According to DFT (PBEsol), anti-site disordering in Sc₂Al (space group P6₃/mmc) (S_LRO = 0.76, versus 1 for the ordered crystal and 0 for random site occupancy) has a typical Al–Al nearest-neighbor distance of 3.20 Å, a typical separation of Al from its nearest Sc neighbour of 2.82 Å and a typical Sc–Sc nearest-neighbor distance of 3.04 Å.
According to DFT (PBEsol), random substitution of aluminum by cobalt in CoAl (space group Pm3̄m) (starting from ferromagnetic order, with defects on 6% of aluminum positions, or 2.8 out of 100 sites in the crystal) has a typical Al–Al nearest-neighbor distance of 2.81 Å, a typical separation of Al from its nearest Co neighbour of 2.44 Å and a typical Co–Co nearest-neighbor distance of 2.81 Å.